Si₀.₅Ge₀.₅(100)-(2×1) with one H on each dimer atom, after exchanging 0.8 H per nm² for Br, reaction H(surface) + 1/2 Br2(g) → Br(surface) + 1/2 H2(g), lateral cell area of 1.23 nm² by rev-vdW-DF2//r2SCAN+rVV10 (remark: r2SCAN+rVV10 missed its lab check on metals; one random arrangement of the alloy) -> mean reaction energy (from zero up to this coverage) -1.36 eV
rearranged model of amorphous Al₂O₃ with OH termination in which bromine replaces 3.6 OH groups per square nanometer, reaction OH(surface) + 1/2 Br2(g) → Br(surface) + 1/2 O2(g) + 1/2 H2(g), lateral cell area of 1.11 nm² by r2SCAN+rVV10 (remark: not checked against measurements; a rebuilt layer, which a real surface needn't reach; one patch of a glass that a learned potential made) -> mean reaction energy (from zero up to this coverage) 1.81 eV